Calculations on a two-dimensional structure of InSbSe₃ (Cmc2₁) (2 layers) with SCAN yield an ionisation energy of 5.32 eV.

With r2SCAN+SOC, we obtain for a neutral Te-on-S antisite (Te_S) (site 1 of 2) in a sheet of ordered In₂SSe₁.₅Te₀.₅ (20-atom cell) (remark: doubtful) an ionisation energy of 5.84 eV.